Simulation summary

CuCrSe2 [R3m], at 15 GPa / HSE06 / frequency of the lowest Γ-point optical mode (negative values denote imaginary frequencies): 96.22 cm⁻¹
In2Ge2ScGaTe6 [C2] / r²SCAN / frequency of the lowest Γ-point optical mode (negative values denote imaginary frequencies): -74.01 cm⁻¹
A15 V3Ir [Pm-3n], -3% uniaxial strain along [001] / SevenNet-0 (machine-learned potential) / frequency of the lowest Γ-point optical mode (negative values denote imaginary frequencies): 93.39 cm⁻¹
Gd3GaO [Pm-3m, no. 221], ε_[001] = -3.6%, uniaxial / r²SCAN (remark: not the ground state) / frequency of the lowest Γ-point optical mode (negative values denote imaginary frequencies): 84.18 cm⁻¹
Pb4S2SeTe [I-4m2] / PET-OMAD-S (machine-learned potential) / frequency of the lowest Γ-point optical mode (negative values denote imaginary frequencies): -40.11 cm⁻¹
KCsMg2As2 [P4mm, no. 99] / r²SCAN / frequency of the lowest Γ-point optical mode (negative values denote imaginary frequencies): 65.55 cm⁻¹ / lattice thermal conductivity (κ_xx + κ_yy + κ_zz)/3 at 300 K: 2.599 W/m-K / phonon thermal conductivity κ_ph in the plane normal to c at 300 K: 3.555 W/m-K / c-axis κ_lat at 300 K: 0.686 W/m-K / orientation-averaged phonon thermal conductivity at 300 K for isotopically pure material: 2.626 W/m-K
Cs2Ba2BiSb [P-4m2] / PBE0 / frequency of the lowest Γ-point optical mode (negative values denote imaginary frequencies): 19.28 cm⁻¹
ScIn2Al [P4/mmm, no. 123] / PET-OMAD-S (machine-learned potential) / frequency of the lowest Γ-point optical mode (negative values denote imaginary frequencies): 91.32 cm⁻¹